Calculated properties

Within TASK on r²SCAN geometries, wurtzite CdS (P63mc) with Ga on 1.39% of the Cd sites (2.8×10²⁰ cm⁻³) (periodic array of neutral dopants, at the undoped r2SCAN+rVV10 lattice, no spin-orbit coupling) (remark: not checked against measurements) is found to have an E_F − E_C of 0.555 eV.

Within r²SCAN+rVV10, the ligand transfer F* + AlCl(CH3)2 → CH3* + AlFCl(CH3), which hands CH3 to the added Zn atom (originally bonded to 5 F) on ZnF2(110) with one added ZnF2 unit (1.65 nm² cell) is found to have a transition-state Bader charge of the reacting F atom of -0.88 e, a transition-state Bader charge of the reacting Al atom of 2.45 e and a transition-state Bader charge of the reacting C atom of -0.48 e.

A nitrogen-for-oxygen substitution in α-quartz germanium dioxide (M_tot = 1 μ_B at q = 0, M_tot = 0 μ_B at q = -1) was studied in DFT-HSE06 (remark: such barriers missed their lab check, and real ones can be far lower), where its classical activation energy for electron capture at charge 0, from the CC diagram equals 0.17 eV, its non-radiative electron-capture barrier by Marcus theory, starting from charge state 0 equals 0.18 eV, its ΔE_b for hole capture, q = -1 (classical, from potential energy curves along the configuration coordinate) equals 1.50 eV and its non-radiative hole-capture barrier by Marcus theory, starting from charge state -1 equals 1.25 eV.

Within PBEsol on r²SCAN geometries, interstitial Re in amorphous Ni55W45 (inserted into the largest voids, then relaxed, average over sites) (remark: the same calculation in r2SCAN missed its lab check; a learned potential made the glass; other atoms move most in some hops; single hops understate the barrier to diffusion) is found to have an E_m of the easiest single hop of 2.67 eV.

An In atom (bonded to 5 O; 3.49 Å from the defect) at an O vacancy holding one H (charge -1; as H on metal; the missing O was bonded to 2 In and 1 Ga; nearest metals Ga at 1.6 Å, In at 1.9 Å, In at 2.4 Å, In at 3.1 Å and Ga at 3.1 Å) in amorphous In-Ga oxide (In:Ga = 2:1) was studied in DFT-r2SCAN (remark: such values missed their lab check, which had only other elements; a learned potential made the glass; metals trap two of the electrons, and in HSE06 such forms are almost never as stable as charge +1), where its ¹¹⁵In quadrupole coupling C_Q (eQV_zz/h) equals 222 MHz and its quadrupolar asymmetry parameter η_Q equals 0.58.

Within DFT-r2SCAN, Sc on Al's site in Ni2Al3 (P-3m1) (the lowest of the inequivalent sites) is found to have a Bader charge on Sc of 1.49 e, a local magnetic moment on Sc of 0 Bohr magnetons, a V_rel of 7.9 Å^3, a nearest Sc–Ni separation of 2.49 Å and a nearest Sc–Al separation of 2.93 Å.

Within HSE06 on r²SCAN+rVV10 geometries, magnesium-doped tetragonal HfO2 (P42/nmc), 3.12% of cation sites, with O vacancies on 1.56% (compensating) plus 1.56% (uncompensated) of O sites (no applied stress, one SQS realization with cell contents Hf31MgO62) (remark: not checked against measurements; the tetragonal cell is distorted, and is tetragonal only on average) is found to have a calculated bandgap energy (counting any defect levels) of 2.5 eV.

Within HSE06-D3(BJ)//r²SCAN+rVV10, the reaction B(CH3)3(g) → B(CH3)2* + CH3* (dissociative adsorption) at two bonded surface atoms (bare Ge and bare Ge) on otherwise hydrogen-terminated Ge(110) surface (1.36 nm² surface cell) (remark: r2SCAN+rVV10 missed its lab check on barriers) is found to have a surface reaction barrier from the adsorbed reactant, E_act of 0.76 eV, a saddle-point energy relative to the separated reactants of 0.30 eV, an activation energy of the reverse reaction of 1.60 eV and a ΔE‡_overall, largest rise from any state to a subsequent one of 0.76 eV.

Within LAK with a full core hole on r²SCAN geometries, an O atom (of a hydroxyl; neighbours Zn at 2.03 Å (which has 5 O), In at 2.27 Å (6 O), In at 2.36 Å (5 O); H at 0.984 Å; 0.98 Å from the defect) at interstitial H (charge +1; as a hydroxyl; nearest metals Zn at 2.5 Å, Zn at 2.6 Å, Zn at 2.6 Å, In at 2.6 Å and In at 2.8 Å) in amorphous indium zinc oxide with an atomic In:Zn ratio of 1:1 (broadening of 1 eV, energy axis shifted so the ZnO peak matches experiment) (remark: such values missed their lab check; a learned potential made the glass) is found to have an O K-edge onset energy (σ = 0.25 Mb) of 533.26 eV, a spectral centroid E_c of the oxygen K-edge absorption in the range 528 to 548 eV of 539.44 eV, an O K-edge NEXAFS peak position (1st of 4) of 534.9 eV, an O K-edge XAS peak position (peak 2 of 4) of 536.6 eV, an O K-edge XANES peak position (peak 3 of 4) of 539.9 eV and a location of the 4th of 4 maxima in the O K-edge absorption cross-section of 544.8 eV.

Within r²SCAN molecular dynamics, a recoiling Ga atom in gallium antimonide (F-43m) (one 6.91 eV recoil event along [0.34 0.92 -1] in a 144-atom cell at 0 K, 4-fold coordinated by Sb, launched 49° from the vector to a bonded neighbour, initial line of flight passing 1.1 Å from the Ga atom 4.2 Å ahead) is found to have a primary knock-on atom (PKA) kinetic energy E_k at a simulation time of 5.19 fs of 6.73 eV, a primary knock-on atom (PKA) kinetic energy E_k at a simulation time of 7.79 fs of 6.54 eV, a primary knock-on atom (PKA) kinetic energy E_k at a simulation time of 13.14 fs of 5.99 eV, a primary knock-on atom (PKA) kinetic energy E_k at a simulation time of 18.74 fs of 5.33 eV, a primary knock-on atom (PKA) kinetic energy E_k at a simulation time of 27.8 fs of 4.49 eV and a primary knock-on atom (PKA) kinetic energy E_k at a simulation time of 40.91 fs of 3.94 eV.

Within LAK on r²SCAN geometries, an O atom (bonded to 1 Ga and 2 Zn; 3.39 Å from the defect) at interstitial H (charge +1; as a hydroxyl; nearest metals Ga at 2.4 Å, Zn at 2.6 Å, Ga at 3.2 Å, Zn at 3.4 Å and Zn at 3.6 Å) in amorphous Ga-Zn oxide (Ga:Zn = 1:1) (remark: such values missed their lab check; a learned potential made the glass; includes a lasting rearrangement of the glass) is found to have a ¹⁷O QCC (C_Q) of 3.63 MHz.

Within r²SCAN on HSE06 geometries, the complex formed by a manganese-for-gallium substitution and an arsenic-for-nitrogen substitution in wurtzite gallium nitride (charge 0, spin 2, about C3v symmetry, nucleus: Ga with 4 N at 1.92 to 1.99 Å, 2.8 Å from the atom with the most spin, mean of 3 alike) (remark: the isotropic part lacks core polarization; in a test radical the isotropic part was over 25% off the all-electron value) is found to have an isotropic hyperfine parameter a(⁶⁹Ga) of 5.83 MHz and an anisotropic part (A∥ − a_iso)/2 of the ⁶⁹Ga hyperfine interaction of 0.59 MHz.

The complex formed by a zirconium-for-yttrium substitution and a zirconium-for-yttrium substitution in cubic yttrium oxide (charge -1, spin 1/2, on the Y site with 6 O at a mean 2.28 Å and the Y site with 6 O at a mean 2.28 Å, about C1 symmetry, nucleus: O with 2 Zr at 2.16 to 2.33 Å and 2 Y at 2.27 to 2.30 Å, 2.16 Å from the atom with the most spin) was studied in r²SCAN on HSE06 geometries (remark: in a test radical the isotropic part was over 25% off the all-electron value), where its isotropic part of the ¹⁷O hyperfine tensor equals -9.36 MHz and its ¹⁷O anisotropic HFCC A_aniso (A∥ = A_iso + 2A_aniso) equals -3.73 MHz.

Within DFT-r2SCAN, oxygen interstitial near the heterointerface of an amorphous HfO2 film on amorphous Al2O3 (0.9 Å into the amorphous HfO2 from interface 1, bonded to 1 Hf + 1 O at charge +2, bonded to 2 Al + 1 Hf at charge -2) (remark: one site in one model; a metastable level in HSE06; the glass itself may hold the carrier; not converged with the cell's size; its depth differs with its charge; the same calculation in HSE06 missed its lab check) is found to have a (-1/-2) charge transition level above the a-HfO2 VBM of 0.61 eV.

solid B3N9Cl6 (SMILES N#[N+]N1[B-](Cl)(Cl)N([N+]#N)[B-](Cl)(Cl)N([N+]#N)[B-]1(Cl)Cl) (P21/c molecular crystal with 4 formula units in the primitive unit cell) was studied in PBE0-D4//rev-vdW-DF2 (remark: the same calculation in rev-vdW-DF2 missed its lab check on differences between like compounds), where its vibrationless sublimation energy Δ_subE at 0 K equals 95.2 kJ/mol, its molar enthalpy of sublimation at T = 298 K equals 90.3 kJ/mol and its D4 dispersion correction to the static sublimation energy equals 104.4 kJ/mol.

the water-induced splitting of the Si–N linkage of Si(NH2)2(OH)-NHSiH3 (a molecular model of silicon nitride) in aqueous media (without additional explicit water molecules, etchant 1 mol L⁻¹, associative route) was studied in DLPNO-CCSD(T)/CBS//B3LYP-D4 plus ωB97M-V/SMD solvation (remark: this method missed its lab check; probably overstates the barrier, as another protonated group would leave first; ωB97M-V's Si-N barriers are far below those from measured etch rates), where its Gibbs energy of activation at 25 °C taken as the largest increase from the reactants or any preceding minimum equals 104.5 kJ/mol and its log10 k (Eyring, per bond, k in s⁻¹, 25 °C, pure water) equals -5.5.

Within r²SCAN ΔSCF on r²SCAN+rVV10 geometries, a Cl atom (bonded to Si, and to Al of the surface; Cl-Si 2.34 Å, Cl-surface Al 2.33 Å; one of 2 alike) of intact adsorbed SiCl4 on AlN(0001) with 0.75 F per top-layer Al atom (adsorbate coverage of 1.00 per nm²) (remark: its lab check passed, but had no case like this; the slab has an unscreened polarization field; the slab's own field lowers the top's lines by roughly 0.55 eV against the substrate's; at best metastable, as a reacted form is lower; a bond of the surface opens) is found to have a Cl 2p3/2 core ionization energy (relative to the vacuum level of the surface with no adsorbate, calibrated using one experimental peak) of 206.03 eV.

The complex formed by a magnesium-for-silicon substitution and a fluorine-for-oxygen substitution in quartz (silica) (P3221) (M_tot = 0 μ_B at q = +1, M_tot = 1 μ_B at q = 0) was studied in DFT-HSE06 (remark: it has rearranged away from the named sites), where its charge-state transition level (0/+) referenced to the VBM equals 1.23 eV and its charge-state transition level (0/+) under the CBM equals 6.59 eV.

InAlP2 (P-4m2) with 6.25% of the P sites occupied by Ge (1.4×10²¹ cm⁻³) (periodically doped ordered alloy, neutral impurities, r2SCAN cell parameters from before doping, excluding SOC) was studied in DFT-r2SCAN (remark: not checked against measurements), where its hole Fermi energy (E_v − E_F) with the acceptors replaced by host atoms and their holes compensated by jellium equals 0.293 eV.

An O atom (bonded to 4 In at 2.02 to 2.33 Å) in In2O3 with an amorphous structure (defect-free, melt-quenched sample 5) was studied in HSE06 on r²SCAN geometries (remark: such values missed their lab check; a learned potential made the glass; the sign means little, as η is near 1), where its ¹⁷O QCC (C_Q) equals -1.98 MHz.

Within LAK on r²SCAN geometries, an O atom (bonded to 4 In; 3.28 Å from the defect) at an O vacancy (charge +2; the missing O was bonded to 4 In; nearest metals In at 2.1 Å, In at 2.3 Å, In at 2.5 Å, In at 2.6 Å and In at 3.3 Å) in amorphous indium zinc oxide with an atomic In:Zn ratio of 2:1 (remark: such values missed their lab check; a learned potential made the glass) is found to have a ¹⁷O QCC (C_Q) of 2.07 MHz.

Within optB88-vdW//rev-vdW-DF2, the dissociation of adsorbed SiF2CH3 into adsorbed SiFCH3 and F on Ni/Si-terminated NiSi(010) (b < a < c setting) (remark: not checked against measurements) is found to have a ΔE_r (each adsorbed species calculated separately) of -0.34 eV.

Within r²SCAN molecular dynamics, a recoiling Ga atom in gallium phosphide (F-43m) (E_PKA = 14.3 eV, single run, coordination 4 P, 144-atom box, 0 K, recoil angle ≈3° to [111] and 3° to a PKA-to-neighbor bond vector, impact parameter b = 0.1 Å for P 2.4 Å ahead) is found to have a primary knock-on atom (PKA) kinetic energy E_k at a simulation time of 58.6 fs of 0.30 eV, a primary knock-on atom (PKA) kinetic energy E_k at a simulation time of 86.92 fs of 0.21 eV, a primary knock-on atom (PKA) kinetic energy E_k at a simulation time of 131.08 fs of 0.13 eV, a primary knock-on atom (PKA) kinetic energy E_k at a simulation time of 193.7 fs of 0.15 eV, a primary knock-on atom (PKA) kinetic energy E_k at a simulation time of 292.82 fs of 0.43 eV and a primary knock-on atom (PKA) kinetic energy E_k at a simulation time of 433.69 fs of 0.16 eV.

Within rev-vdW-DF2, an ordered monolayer of the alkene C6H12 (Si-H* + R-CH=CH2 → Si-CH2CH2R*, R = butyl) on Si(110), with one H on each top Si atom (3.19 molecules per nm², 2 per cell) (remark: not checked against measurements) is found to have a ΔE_rxn per molecule (vs uncoated surface + gas, negative if favourable) of -1.59 eV and an area-normalised energy of reaction between the uncoated substrate and the vapour (negative when exothermic) of -5.1 eV/nm².